DFT results

Task: estimate the HSE06-D3(BJ)//r2SCAN+rVV10 result for the etch step HF(g) → F (on 1 Cu) + H (on 1 O), with the surface's Cu-Cu, Cu-Cu and Cu-Cu formed, and Cu-Cu, Cu-Cu, Cu-Cu, Cu-Cu, Cu-Cu and Cu-Cu parted (HF splitting its H-F bond, starting over Cu and O) on pristine Cu2O(111) (lateral cell size: 1.24 nm²) (remark: the starting surface has a lower form; the surface is metastable, as it has a lower form).
Answer: theoretical energy gap Eg of the thin slab with its surface states prior to the reaction 2.05 eV, vacuum-referenced highest occupied eigenvalue of the slab prior to the step -5.84 eV, slab conduction band minimum (CBM) including surface states, relative to vacuum, before reaction -3.79 eV and theoretical thin-slab band gap including surface states with the products adsorbed 2.04 eV

Task: estimate the HSE06-D3(BJ)//r2SCAN+rVV10 result for the reaction O-H* + MgCp2 → O-Mg(C5H5)* + CpH (first ligand exchange) on hydroxylated α-Al2O3 (0001) with terminal and bridging OH densities of 5.1 and 5.1 nm⁻² respectively (computational cell spanning 1.37 nm^2) (remark: other bonds change too).
Answer: theoretical gap between the highest occupied and lowest unoccupied levels of the reacted thin slab (surface states included, any gaseous product removed) 4.58 eV, slab HOMO energy vs. vacuum after reaction (any gas-phase product removed) -6.06 eV and lowest unoccupied eigenvalue of the final-state slab (E_vac = 0, any gas-phase product removed) -1.48 eV

Task: estimate the HSE06-D3(BJ)//r2SCAN+rVV10 result for the reaction O-AlMeCl* + OH → O-AlCl(CH2)* + H2O (hydrogen abstraction by a radical; following O-H* + AlMe2Cl → O-AlMeCl* + CH4; the grafted Al is bonded to one O and one OH of the surface) on OH-terminated α-cristobalite SiO2(101) with 4.9 OH nm⁻² as single silanols (computational cell spanning 1.63 nm^2).
Answer: theoretical initial band gap Eg of the thin slab with its surface states 6.39 eV, position of the slab's highest filled level on the vacuum scale prior to the reaction step -7.99 eV, lowest unoccupied orbital energy of the unreacted slab on the vacuum scale -1.60 eV, theoretical gap between the highest occupied and lowest unoccupied levels of the reacted thin slab (surface states included, any gaseous product removed) 3.88 eV, slab HOMO energy vs. vacuum after reaction (any gas-phase product removed) -6.60 eV and lowest unoccupied eigenvalue of the final-state slab (E_vac = 0, any gas-phase product removed) -2.72 eV

Task: estimate the HSE06-D3(BJ)//r2SCAN+rVV10 result for the reaction Si-H* + Si3H8 → Si-SiH2(SiH3)* + SiH4 (ligand exchange on a hydrogen-ended surface) on hydrogen-passivated Si(100)-2×1 surface with one H bonded to each dimer Si atom (computational cell spanning 1.18 nm^2) (remark: its k-points omit Γ, so the gap may be too wide).
Answer: theoretical initial band gap Eg of the thin slab with its surface states 2.12 eV, position of the slab's highest filled level on the vacuum scale prior to the reaction step -5.50 eV, lowest unoccupied orbital energy of the unreacted slab on the vacuum scale -3.38 eV, theoretical band gap Eg of the thin slab with surface states at the transition-state geometry 2.10 eV, theoretical gap between the highest occupied and lowest unoccupied levels of the reacted thin slab (surface states included, any gaseous product removed) 2.12 eV and slab HOMO energy vs. vacuum after reaction (any gas-phase product removed) -5.49 eV